V2MoCr intermetallic in #225, point defect Nb_Mo, site fraction 1/8 by r2SCAN → lattice parameter a 5.974 Å, doped-site bond distance d_avg, averaged over the 8 nearest neighbours 2.624 Å, change in average atomic volume 0.575 %
tungsten hemiboride (W2B) in #140, (101) face, t_film = 5.4 Å by r2SCAN → specific surface energy 3.5 J/m^2
yttrium vanadium oxide YVO3 in #62, (001) face, t_film = 5.2 Å by HSE12s (remark: doubtful: this k-mesh is coarse for a metal) → conduction band minimum below the vacuum level 2.3 eV
Fe3In intermetallic in #194 by PBEsol → heat of formation 0.1 eV atom⁻¹
strontium scandium ruthenium oxide Sr2ScRuO6 in #148, point defect Sc_Sr^{×}, 30-atom supercell, referenced to the pure elements by r2SCAN+D3(BJ) (remark: not the ground state; doubtful: it includes the strain energy of another functional's geometry) → defect formation energy -0.3 eV
yttrium tin sulfide Y5SnS4 in #87, point defect Br_S, site fraction 1/12 by optB88-vdW → average DOS within approximately ±0.4 eV of the Fermi level 0.411 states/eV per atom
Ca2N2S in #15 by r2SCAN → lattice parameter a 13.74 Å, lattice constant b 3.925 Å, unit-cell parameter c 6.746 Å, mass per unit volume 2.663 g/cm^3, mean nearest-neighbour distance 1.998 Å, conventional-cell β 106.0 degrees
NbPd intermetallic, (101)-oriented film, slab thickness ca. 9 Å, Miller indices {111} in the underlying cubic lattice, Cd substitution at the outermost Nb positions by SCAN+rVV10 → work function φ 4.4 eV